We ran PBEsol+D3(BJ) on a nanosheet of GaIn<sub>3</sub>Te<sub>2</sub>Se<sub>2</sub> (remark: doubtful: it includes the strain energy of another functional's geometry) and found that its energy of mixing from In3GaSe4 and In3GaTe4 as such sheets is 13.91 meV/atom.